4H-SiC (P63mc), Mn on C's site, 4H polytype, quasi-cubic (k) C site, charge +1, 2 unpaired electrons, Mn relaxed off the site, like an interstitial beside a vacancy, no free-carrier scattering, 1e20 defects/cm³, averaged over directions by HSE06 (partly with r2SCAN force constants) + T-matrix and Boltzmann transport (remark: the same calculation in r2SCAN missed its lab check on dopants that give free carriers; the defect's scattering is probably a little low; leaves out scattering by the defect's spin or reorientation; from a small supercell, whose images affect the defect strongly) => kL (T = 200 K) 266 W/(m·K), kL (T = 400 K) 120 W/(m·K), kL (T = 600 K) 83.3 W/(m·K)
wurtzite AlN (P63mc), interstitial Mg, neutral, 1e20 defects/cm³, averaged over directions by PBEsol (partly with r2SCAN force constants) + T-matrix and Boltzmann transport (remark: the same calculation in r2SCAN missed its lab check) => kL (T = 200 K) 150 W/(m·K), kL (T = 400 K) 82.1 W/(m·K), kL (T = 600 K) 61.0 W/(m·K)
monoclinic hafnia, iron interstitial defect (Fe(i)), defect conc. 1E20/cm3, q = +2, 2 unpaired e⁻, directional avg., excl. free-carrier scattering by r2SCAN + T-matrix and Boltzmann transport (remark: this method missed its lab check on dopants that give free carriers; the defect's scattering is probably a little low; leaves out scattering by the defect's spin or reorientation; the host's anharmonic force constants fit less well than usual) => kL (T = 200 K) 16.4 W/(m·K), kL (T = 400 K) 8.40 W/(m·K), kL (T = 600 K) 5.85 W/(m·K)
zinc blende ZnSe, substitutional carbon on the zinc site (CZn), defect conc. 1E20/cm³, charge 0 by r2SCAN + T-matrix and Boltzmann transport (remark: this method missed its lab check) => kL (T = 200 K) 13.6 W/(m·K), kL (T = 400 K) 8.02 W/(m·K), kL (T = 600 K) 5.59 W/(m·K)
bixbyite indium(III) oxide, substitutional iridium on the indium site (IrIn), S6-symmetry In site, charge +1, N↑ − N↓ = 1, free carriers not scattering phonons, 1e20 cm⁻³ defects by HSE06 (partly with r2SCAN force constants) + T-matrix and Boltzmann transport (remark: the same calculation in r2SCAN missed its lab check on dopants that give free carriers; the defect's scattering is probably a little low; leaves out scattering by the defect's spin or reorientation) => kL (T = 200 K) 20.1 W/(m·K), kL (T = 400 K) 8.92 W/(m·K), kL (T = 600 K) 6.04 W/(m·K)